Formula, Space group, Case, experiment, Theory, Result
monoclinic PdSO₃, P2₁/m, -, -, optB86b-vdW, atomic volume 14.4 A^3/atom
cubic Li₂PdGa, F-43m, "wavelength: 633, thickness: 10", -, GGA-PBEsol, "smallest principal plasma frequency ħω_p 7.47 eV; principal plasma energy ratio ħω_p,mid/ħω_p,max 1; optical reflectance for 633 nm light 87 %; Q_LSP (−ε′/ε″) at 633 nm 3.52; lightness in CIE L*a*b* colour space 92; a* (redness/greenness) -5"
NaHoIn6, P4/mmm, -, -, r²SCAN, enthalpy of formation -0.32 eV atom⁻¹
rhombohedral LiB, R-3m, -, -, r²SCAN, electrical resistivity at 300 K 22.7 uOhm cm
orthorhombic TlCl, Cmcm, -, "TlCl (Pm-3m): density = 7 g/cm³ (288 to 298 K), cohesive energy = 2.6 eV per atom", r²SCAN+rVV10, mass density 6.54 g/cm³; ΔE vs. competing phases 27 meV per atom; cohesive energy of the solid 3.02 eV atom⁻¹
monoclinic KTa(PO₄)₂, C2/m, -, -, r²SCAN+rVV10, mass density 3.93 g/cm³; ΔE vs. competing phases -5 meV per atom; cohesive energy of the solid 5.96 eV atom⁻¹
Ca2YH2F5, P3m1, -, -, r²SCAN, pressure derivative of the highest zone-centre vibrational frequency 11.28 cm⁻¹ per GPa; mode Grüneisen parameter of the highest-frequency zone-center phonon 0.83; dω/dP of the highest-frequency Raman mode 11.28 cm⁻¹ per GPa; smallest zone-centre mode Grüneisen parameter γ_i (ω > 50 cm⁻¹) 0.70; hydrostatic bulk modulus 92 GPa; highest Γ-point phonon frequency without LO–TO splitting 1251 cm^-1
tetragonal BaPd₂Cd₂, P4/mmm, -, -, r²SCAN, enthalpy of formation -0.51 eV atom⁻¹
hexagonal Ba₃(BO₃)P, P6₃/mmc, -, -, r²SCAN, E_g^dir (r2SCAN starting bands) 2.02 eV
hexagonal Li₄MgGa, P6/mmm, -, -, "r²SCAN, from the optical spectrum", "ω_p,intra 5.39 eV"
tetragonal Ce₃GeO₈, I-42m, -, -, r²SCAN, atomic volume 13.1 A^3/atom
tetragonal KLi₂Ru₂P₂, I4/mmm, -, -, r²SCAN+rVV10, maximum atomic magnetic moment μ_max 0.06 Bohr magnetons; volume magnetization μ_0M 0.06 T; spin polarization ratio at the Fermi energy (absolute value) 48 %
cubic LiIrAl₂, Fm-3m, -, -, GGA-PBEsol, phonon-limited resistivity along the most conductive direction at 300 K 9.62 uOhm cm; maximum-to-minimum directional resistivity ratio 1.00; Ziman resistivity ρ_e-ph at T = 77 K 1.42 uOhm cm; phonon-limited TCR at 300 K 0.38 % per K; Drude transport lifetime τ_tr at T = 300 K 10.1 fs; PBEsol plasma energy 7.09 eV
tetragonal ordered CsCl₀.₅Br₀.₅O₂, I-42m, -, -, r²SCAN, enthalpy of formation -0.98 eV atom⁻¹
LaBi2S4Br, C2/m, -, -, HSE, calculated band-gap energy 2.06 eV
BaMg3In2, P6/mmm, -, -, GGA-PBEsol, net spin moment 0.00 μB/atom
hexagonal HgTaS₂, P-6m2, -, -, r²SCAN, enthalpy of formation -0.90 eV atom⁻¹
PdBiSb, I4/mmm, -, -, DFT-LDA, enthalpy of formation -0.17 eV atom⁻¹
cubic NaRa, Pm-3m, -, -, r²SCAN, mass density 3.58 g/cm³; ΔE vs. competing phases 33 meV per atom; cohesive energy of the solid 1.25 eV atom⁻¹; D(E_F) 1.14 per eV per atom
monoclinic PdBrF, P2/c, -, -, r²SCAN+rVV10, static dielectric constant 7.6
marcasite-type OsAs₂, -, -, -, a fit to the RPA's screening (on r²SCAN's bands), inverse screening length μ 1.42 Å⁻¹
tetragonal NaInSnTe₄, I-4, -, -, r²SCAN+rVV10, calculated band-gap energy 1.54 eV
monoclinic HfMoAs₄, Cm, -, -, HSE, calculated band-gap energy 0.00 eV
tetragonal Zr₂TiSi, I-4, -, -, GGA-PBE, atomic volume 19.3 A^3/atom